Calculated properties

## Mo2TeSe3 (P3m1)
AMSET without the carriers' screening of phonons (r2SCAN's bands fitted to HSE06's, with spin-orbit coupling) results
fraction of electron scattering due to polar phonons in the pure crystal at 300 K: 40 %
n-type power factor anisotropy at 300 K (AMSET, best-axis peak over worst-axis value at the same doping): 1.1
peak n-type thermoelectric power factor S²σ at 300 K along the most favorable axis, from AMSET: 39.4 μW/(cm K²)
electrical conductivity at an electron concentration of 10¹⁹ cm⁻³ and 300 K (AMSET): 172 S/cm
AMSET carrier mobility at an n-type doping level of 10¹⁹ cm⁻³ and T = 300 K: 107 cm² V⁻¹ s⁻¹

## Bi3ScO6 (R-3)
AMSET without the carriers' screening of phonons (r2SCAN's bands fitted to HSE06's, with spin-orbit coupling) results
fraction of electron scattering due to polar phonons in the pure crystal at 300 K: 99 %
n-type power factor anisotropy at 300 K (AMSET, best-axis peak over worst-axis value at the same doping): 1.8
peak n-type thermoelectric power factor S²σ at 300 K along the most favorable axis, from AMSET: 2.2 μW/(cm K²)
electrical conductivity at an electron concentration of 10¹⁹ cm⁻³ and 300 K (AMSET): 15 S/cm
AMSET carrier mobility at an n-type doping level of 10¹⁹ cm⁻³ and T = 300 K: 9 cm² V⁻¹ s⁻¹

## MgHg2Te3 (Cc)
AMSET without the carriers' screening of phonons (r2SCAN's bands fitted to HSE06's, with spin-orbit coupling) results
fraction of electron scattering due to polar phonons in the pure crystal at 300 K: 99 %
n-type power factor anisotropy at 300 K (AMSET, best-axis peak over worst-axis value at the same doping): 1.0
peak n-type thermoelectric power factor S²σ at 300 K along the most favorable axis, from AMSET: 2.5 μW/(cm K²)
electrical conductivity at an electron concentration of 10¹⁹ cm⁻³ and 300 K (AMSET): 533 S/cm
AMSET carrier mobility at an n-type doping level of 10¹⁹ cm⁻³ and T = 300 K: 333 cm² V⁻¹ s⁻¹

## tetragonal Mg4Te3Se (P-4m2)
AMSET without the carriers' screening of phonons (r2SCAN's bands fitted to HSE06's, with spin-orbit coupling) results
fraction of electron scattering due to polar phonons in the pure crystal at 300 K: 94 %
n-type power factor anisotropy at 300 K (AMSET, best-axis peak over worst-axis value at the same doping): 1.0
peak n-type thermoelectric power factor S²σ at 300 K along the most favorable axis, from AMSET: 2.2 μW/(cm K²)
electrical conductivity at an electron concentration of 10¹⁹ cm⁻³ and 300 K (AMSET): 136 S/cm
AMSET carrier mobility at an n-type doping level of 10¹⁹ cm⁻³ and T = 300 K: 85 cm² V⁻¹ s⁻¹

## trigonal BiScTeO6 (P-31c)
AMSET without the carriers' screening of phonons (r2SCAN's bands fitted to HSE06's, with spin-orbit coupling) results
fraction of electron scattering due to polar phonons in the pure crystal at 300 K: 99 %
n-type power factor anisotropy at 300 K (AMSET, best-axis peak over worst-axis value at the same doping): 1.1
peak n-type thermoelectric power factor S²σ at 300 K along the most favorable axis, from AMSET: 1.4 μW/(cm K²)
electrical conductivity at an electron concentration of 10¹⁹ cm⁻³ and 300 K (AMSET): 39 S/cm
AMSET carrier mobility at an n-type doping level of 10¹⁹ cm⁻³ and T = 300 K: 24 cm² V⁻¹ s⁻¹

## triclinic Ge4Se3S (P-1)
AMSET without the carriers' screening of phonons (r2SCAN's bands fitted to HSE06's, with spin-orbit coupling) results
fraction of electron scattering due to polar phonons in the pure crystal at 300 K: 85 %
n-type power factor anisotropy at 300 K (AMSET, best-axis peak over worst-axis value at the same doping): 2.5
peak n-type thermoelectric power factor S²σ at 300 K along the most favorable axis, from AMSET: 59.0 μW/(cm K²)
electrical conductivity at an electron concentration of 10¹⁹ cm⁻³ and 300 K (AMSET): 214 S/cm
AMSET carrier mobility at an n-type doping level of 10¹⁹ cm⁻³ and T = 300 K: 134 cm² V⁻¹ s⁻¹

## tetragonal ZnInGaTe4 (I-4)
AMSET without the carriers' screening of phonons (r2SCAN's bands fitted to HSE06's, with spin-orbit coupling) results
fraction of electron scattering due to polar phonons in the pure crystal at 300 K: 94 %
n-type power factor anisotropy at 300 K (AMSET, best-axis peak over worst-axis value at the same doping): 1.9
peak n-type thermoelectric power factor S²σ at 300 K along the most favorable axis, from AMSET: 18.8 μW/(cm K²)
electrical conductivity at an electron concentration of 10¹⁹ cm⁻³ and 300 K (AMSET): 174 S/cm
AMSET carrier mobility at an n-type doping level of 10¹⁹ cm⁻³ and T = 300 K: 109 cm² V⁻¹ s⁻¹

## monoclinic Mg2ZnTe3 (Cc)
AMSET without the carriers' screening of phonons (r2SCAN's bands fitted to HSE06's, with spin-orbit coupling) results
fraction of electron scattering due to polar phonons in the pure crystal at 300 K: 97 %
n-type power factor anisotropy at 300 K (AMSET, best-axis peak over worst-axis value at the same doping): 1.1
peak n-type thermoelectric power factor S²σ at 300 K along the most favorable axis, from AMSET: 3.0 μW/(cm K²)
electrical conductivity at an electron concentration of 10¹⁹ cm⁻³ and 300 K (AMSET): 229 S/cm
AMSET carrier mobility at an n-type doping level of 10¹⁹ cm⁻³ and T = 300 K: 143 cm² V⁻¹ s⁻¹